DFT results

When an isolated pair of neutral Br and Cs atoms (lowest electronic state found, relative to the separate atoms) is calculated with scalar-relativistic MP2 (remark: not checked against measurements), the two-body interaction energy at 2.2 Å separation is 0.480 eV, the two-body interaction energy at 2.4 Å separation is -2.035 eV and the two-body interaction energy at 2.6 Å separation is -3.326 eV.